Compound; Symmetry; Case; Theory; Remark; Result; experiment
LiInSnTe4; I-4; -; DD-RSH-CAM with spin-orbit coupling; -; calculated excess of the least direct gap over the band gap by DD-RSH-CAM 0.28 eV; -
BaCu2Si; P6_3/mmc; -; r2SCAN+rVV10; -; "width of the hyperbolic range of photon energy 0.00 eV; chroma C* 13; lightness L* 77; redness a* 4; yellowness b* 12; least plasma energy over polarisations 3.07 eV"; -
NaPdH2; P4/mmm; -; phonons alone in PBEsol, at 300 K; -; mean free path of electrons at 300 K 36.5 nm; -
CaOsB; P4/nmm; -; DFT (PBEsol); -; net moment 0.00 μB/atom; -
Ba2ZrNb4O9; P4/mmm; -; linear response in r2SCAN; -; electron-phonon coupling λ 0.23; -
Er2Pd6Be; Fm-3m; -; r2SCAN meta-GGA; -; volume 16.0 Å³/atom; -
KLiCd3O4; Cm; -; HSE06 hybrid DFT; -; volume 15.2 Å³/atom; -
CaMn2Sb2; P-3m1; -; r2SCAN meta-GGA; -; net moment 0.00 μB/atom; -
K2CaH2I2; I4/mmm; -; HSE06 hybrid DFT; -; calculated least direct gap 4.50 eV; -
Li4Au2InSn; P-4m2; -; r2SCAN meta-GGA; -; "density 8.00 g/cm³; energy above competing phases -1 meV/atom; cohesive energy 2.89 eV/atom; states at Fermi level 0.26 per eV per atom"; -
Sc2RhBr2; I4/mmm; -; r2SCAN+rVV10; the magnetic order is undecided; net moment 0.04 μB/atom; -
SrAlSi3; I4mm; -; DFT (PBEsol); -; "density 3.32 g/cm³; states at Fermi level 0.30 per eV per atom"; -
InSeBr; R3m; -; HSE06+D3; -; calculated band gap 2.30 eV; -
La2NiAu2Bi4; P4mm; -; the learned potential PET-OMATPES, at its own relaxed structure and not DFT's; -; "volume, as a learned potential alone relaxes it 26.11 Å³ per atom; formation energy, as a learned potential alone relaxes it -0.586 eV per atom; energy above rivals, as a learned potential alone relaxes it 116 meV per atom"; -
CaPtH6; F-43m; -; r2SCAN+rVV10; -; energy of formation -0.47 eV/atom; -
CaBiSbO6; P312; -; r2SCAN meta-GGA; -; "density-of-states mass of the electrons 0.46 mₑ; electron mass in the lightest direction 0.43 mₑ; electron mass in the heaviest direction 0.60 mₑ; electrons' distance to the next band at their edge 3.43 eV; density-of-states mass of the holes 8.04 mₑ; hole mass in the lightest direction 2.57 mₑ"; -
Pd2PtTe4; R-3m; -; vdW-DF-cx; -; "density 9.45 g/cm³; states at Fermi level 0.368 per eV per atom"; -
Bi2WO6; Fmm2; -; the Bethe-Salpeter equation (on r2SCAN's bands); -; "binding energy of the lowest singlet exciton by the Bethe-Salpeter equation 0.362 eV; height of the lowest singlet exciton above the lowest triplet 7.8 meV"; -
Tl3Bi2I9; P-3m1; -; r2SCAN+rVV10; -; calculated band gap 2.10 eV; -
CaLuPd; P-62m; wavelength: 633, thickness: 10; PBE, from the optical spectrum; -; plasma energy of the free electrons 2.60 eV; -
2H-MoSeS; -; -; rev-vdW-DF2; -; density 5.99 g/cm³; -
Ga2S3; C2; -; r2SCAN+rVV10; -; energy of formation -0.76 eV/atom; Ga2S3 (Cc): formation enthalpy = -516.3 kJ/mol, or -1.07 eV/atom (298 K)
W2O5Cl2; Cmm2; -; r2SCAN+U+rVV10; -; volume 18.5 Å³/atom; -
Y3InN; Pm-3m; -; phonons alone in PBEsol, at 300 K; -; mean free path of electrons at 300 K 10.8 nm; -
CuSe; Pa-3; -; r2SCAN+rVV10; -; "field gradient Vzz at Cu 8.53 10²¹ V/m²; asymmetry η of the gradient at Cu 0.00; quadrupole resonance frequency of ⁶³Cu 22.67 MHz; quadrupole coupling of ⁶³Cu 45.35 MHz"; -
HgXe3; P6_3/mmc; -; DD-r2SCANH with spin-orbit coupling; -; excess of the least direct gap over the band gap by DD-r2SCANH 0.06 eV; -
L21 Ru2TiGe; -; -; DFT (PBE); -; volume 14.1 Å³/atom; -
ZnVO2(PO4); P1; -; r2SCAN meta-GGA; -; "density 3.05 g/cm³; energy above competing phases 16 meV/atom; cohesive energy 5.24 eV/atom"; -
Mg2Rh5ZnB2; P4/mbm; -; PBEsol, Reuss's bound at 300 K; -; Reuss bulk modulus at 300 K by PBEsol 183.4 GPa; -
rock-salt ThN; Fm-3m; -; DFT (PBE); -; net moment 0.00 μB/atom; -
LiLaGeS4; Ama2; -; HSE06 hybrid DFT; -; calculated least direct gap 3.10 eV; -
Na2SrTa2O7; I4/mmm; -; r2SCAN meta-GGA; -; "density-of-states mass of the electrons 1.19 mₑ; electron mass in the lightest direction 0.31 mₑ; electrons' distance to the next band at their edge 0.10 eV; density-of-states mass of the holes 4.68 mₑ; hole mass in the lightest direction 2.66 mₑ; hole mass in the heaviest direction 7.72 mₑ"; -